Formula  Symmetry  System  Functional  Remark  ²⁷Al isotropic hyperfine coupling constant [MHz]  ²⁷Al dipolar hyperfine coupling b (A_∥ = a_iso + 2b) [MHz]
theta-Al2O3  -  Al vacancy defect, charge -2, spin 1/2, on the Al site with 4 O at a mean 1.77 Å, about Cs symmetry, nucleus: Al with 4 O at 1.75 to 1.80 Å, 3.13 Å from the atom with the most spin, mean of 2 alike  r2SCAN on HSE06 geometries  the isotropic part lacks core polarization  -1.22  0.56
wurtzite AlN  P63mc  Al on N's site, charge -1, spin 1/2, about Cs symmetry, nucleus: Al with 4 Al at 2.25 to 2.27 Å, part of the defect and with the most spin  HSE06 hybrid DFT  the isotropic part lacks core polarization  7.96  60.5